{"compound": "4H-carborundum", "space_group": "P6_3mc", "system": "boron-vacancy pair (BC–VC), 4H polytype, charge 0, spin 1/2, on the quasi-cubic site of C and the quasi-cubic site of C, about C1 symmetry, nucleus: Si with 2 C at 1.87 Å and 1 B at 1.92 Å, 3.23 Å from the atom with the most spin", "method": "r²SCAN on HSE06 geometries", "remark": "the isotropic part lacks core polarization", "isotropic ²⁹Si hyperfine coupling a [MHz]": -103, "axial ²⁹Si hyperfine coupling b (A∥ = a + 2b) [MHz]": -10.8}
{"compound": "corundum (aluminium oxide)", "system": "carbon interstitial (C_i), N↑ − N↓ equivalent to 1 μB at q = -1 and 0 μB at q = -2", "method": "r2SCAN meta-GGA", "remark": "such values missed their lab check", "emission width at 0 K (hole capture at charge -2) [eV]": 0.68}
{"compound": "gaseous i-C3F7CN", "system": "name: heptafluoroisobutyronitrile", "method": "ωB97M-V//ωB97X-D3(BJ)", "remark": "not checked against measurements", "adiabatic electron affinity (the anion is much stretched) [eV]": 1.24, "anion vertical detachment energy (the anion is much stretched) [eV]": 3.92}
{"compound": "an extra H atom in amorphous TaN", "system": "mean over cells, without zero-point energy", "method": "PBEsol on rescaled r²SCAN geometries", "remark": "not checked against measurements; for H in metallic glasses such barriers are mostly above the measured ones; a learned potential made the glass", "activation energy of permeation (per atom, from H2 gas) [eV]": 0.68, "activation energy of diffusion [eV]": 1.12}
{"compound": "gaseous cyclo[C(CH2CH3)CH2CH2CH2CH2CH]", "system": "10 Pa in N2 diluent (100 Pa)", "method": "unimolecular rate theory on r²SCAN-D4//PBE0-D3(BJ)", "remark": "the same calculation in ωB97M-V missed its lab check on main-group rates; faster routes may be missing", "log10 of an upper bound on the total one-step unimolecular decomposition rate in s⁻¹ (100 °C)": -19.4, "log10 of an upper bound on the total one-step unimolecular decomposition rate in s⁻¹ (200 °C)": -11.4, "log10 of an upper bound on the total one-step unimolecular decomposition rate in s⁻¹ (300 °C)": -6.0, "log10 of an upper bound on the total one-step unimolecular decomposition rate in s⁻¹ (400 °C)": -2.3, "temperature at which an upper bound on the total one-step unimolecular decomposition rate reaches 0.01 s⁻¹ [°C]": 410}
{"compound": "freestanding Hf0.5Zr0.5O2 membrane with (101) faces and 5 cation layers, derived from the tetragonal P42/nmc polymorph", "system": "Miller indices referred to a 3.6 × 3.6 × 5.2 Å cell, alternating Hf and Zr planes, 4 H2O adsorbed per 45 Å² cell on each surface", "method": "r²SCAN+rVV10", "remark": "not checked against measurements; it may have no barrier to the lower form; sensitive to the arrangement of H; only metastable", "effective coordination number in cation layer 1 (counted from the face with the higher vacuum level)": 6.1, "effective coordination number in cation layer 2 (counted from the face with the higher vacuum level)": 6.6, "effective coordination number in cation layer 3 (counted from the face with the higher vacuum level)": 6.6, "effective coordination number in cation layer 4 (counted from the face with the higher vacuum level)": 6.6, "effective coordination number in cation layer 5 (counted from the face with the higher vacuum level)": 6.1}
{"compound": "the gas-phase dissociative ionization e⁻ + VOF3 → VOF2⁺ + F + 2 e⁻", "method": "B2GP-PLYP-D3(BJ)//ωB97X-D3(BJ)", "remark": "not checked against measurements", "thermochemical threshold energy at 0 K [eV]": 15.08}
{"compound": "Nb", "space_group": "Im-3m", "system": "F migration by the interstitial mechanism, path: the lowest for long-range travel", "method": "DFT (PBEsol)", "remark": "an unconfirmed saddle", "migration barrier [eV]": 0.50}
{"compound": "elementary step SiHOC(CH3)(CHC(CH3)(O))* → SiOC(CH3)(CHC(CH3)(O))* + H* over the Si-terminated CoSi2(111) slab", "method": "r²SCAN+rVV10//rev-vdW-DF2", "remark": "not checked against measurements", "reaction energy (each species adsorbed separately) [eV]": 0.17}
{"compound": "dissociative electron attachment to gas-phase CHFCl yielding CHCl⁻ + F", "method": "B2GP-PLYP-D3(BJ)//ωB97X-D3(BJ)", "remark": "not checked against measurements", "thermochemical threshold energy at 0 K [eV]": 3.62}
{"compound": "CHF3 adsorbed on clean Ge(100)-(2×2), primitive cell, buckled dimers", "system": "coverage 0.78 × 10¹⁴ cm⁻², molecular state", "method": "r²SCAN+rVV10", "deformation energy of the surface [eV]": 0.00, "deformation energy of the adsorbate [eV]": 0.00, "interaction energy of the deformed adsorbate and surface [eV]": -0.27, "nonlocal dispersion term of the adsorption energy [eV]": -0.15, "zero-point energy change on adsorption [eV]": 0.01, "highest harmonic wavenumber of the adsorbate [cm-1]": 3114}
{"compound": "CH3NHCH2CH adsorbed on the Ni (111) facet", "method": "RPBE//rev-vdW-DF2", "remark": "the same calculation in rev-vdW-DF2 missed its lab check", "formation energy (against CH4(g), NH3(g) and H2(g)) [eV]": 3.89}
{"compound": "one Mg atom on a free-standing GaSe monolayer missing one Se atom from its upper face", "method": "HSE06+rVV10 on r²SCAN+rVV10 geometries", "remark": "the same calculation in r2SCAN+rVV10 missed its lab check", "binding energy (at its deepest site, against the free atom, positive if bound) [eV]": 2.04, "energy relative to the free atom (at the transition state for passing through) [eV]": -0.15, "energy relative to an adatom on the pristine sheet (at its deepest site) [eV]": -1.85, "energy relative to an adatom on the pristine sheet (at the transition state for passing through) [eV]": 0.05}
{"compound": "a-InZnO (In:Zn = 1:3)", "system": "Zn atom (bonded to 4 O at 1.95 to 2.00 Å), undefected host, quenched structure no. 2", "method": "r²SCAN with semicore states", "remark": "such values missed their lab check; a learned potential made the glass", "quadrupole coupling C_Q of ⁶⁷Zn [MHz]": -13.3}
{"compound": "clean Al(100)", "system": "recoil ejection of Al from the surface, kick 50° from the outward normal at a random open azimuth to the Al atom, which has 8 Al-Al bonds to the surface and is outermost, 1.27 nm² cell at 0 K", "method": "r²SCAN+rVV10 on r²SCAN geometries", "remark": "the same calculation in r2SCAN missed its lab check on differences between elements' cohesive energies", "frozen-atom removal energy (to take neutral Al far away with every atom frozen) [eV]": 4.36}
{"compound": "bcc Mo(110) / Ir2Si-terminated MnP-type IrSi(101) junction", "system": "listed bottom to top, 15:4 surface-cell match, strain ≤ 2.7%, close-packed rows parallel", "method": "PBEsol+SOC + Landauer transport", "remark": "the same calculation in r2SCAN missed its lab check on sharp joins of pure metals; an idealized interface; may not be converged; a lower structure may exist", "specific resistance [fΩ m²]": 4.16, "mean electron reflection probability (incident from the lower Mo) [%]": 87.4, "mean electron reflection probability (incident from the upper IrSi) [%]": 37.0, "Landauer conductance per area [×10¹⁵ S/m²]": 0.1493}